DFT results

According to DFT (LDA), Bi on the W site in MoWTe4 (space group P-6m2, No. 187) (1 of 4 replaced) has a calculated HOMO-LUMO gap of 0.000 eV.
At the DFT (PBE) level, a (111) slab of CuTa3 (space group Pm-3m, No. 221) (4.6 Å slab) shows a calculated electronic band gap of 0.00 eV.
At the SevenNet-0 (machine-learned potential) level, a (110) slab of chalcopyrite GaAgS2 (10.0 Å slab) shows a surface energy σ of 0.35 J m⁻².
At the DFT (PBE) level, a (110) slab of Na4H3F (space group P4/mmm, No. 123) (12.0 Å slab) shows a surface energy σ of 0.21 J m⁻².
According to DFT (PBE), a (110) slab of PbTe (space group Fm-3m, No. 225) (13.5 Å slab) has a calculated electronic band gap of 0.68 eV. Experiment gives bulk PbTe (cubic, Fm-3m) a band gap of 0.31 eV (298 K).
At the DFT (PBEsol) level, a (110) slab of ZnHgCu2 (space group Pmmm, No. 47) (6.4 Å slab) shows a surface energy σ of 1.05 J m⁻².
According to DFT (PBEsol), Fe2TeS3 (space group Pm, No. 6) has a formation enthalpy of -0.49 eV per atom.
According to PET-OMat-S (machine-learned potential), Ni2Pd (space group Immm, No. 71) has a cell volume per atom of 12.4 Å³ per atom.